Computed values

| Crystal | Space group | Functional | Remark | Excess enthalpy over a mechanical mixture of Cmcm CaTi2O4 and Cmcm MgTi2O4 [meV per atom] |
|---|---|---|---|---|
| CaMgTi4O8 (calcium magnesium titanium oxide) | Amm2, no. 38 | TPSS | doubtful: it includes the strain energy of another functional's geometry | 11.29 |